{"compound": "B2CoNi", "space_group": "Pmn21", "method": "SevenNet-l3i5 (machine-learned potential)", "bulk modulus [GPa]": 291}
{"compound": "ZnSiN2 (zinc silicon nitride)", "space_group": "R-3m", "method": "PBE", "Debye temperature from elastic constants [K]": 710.1}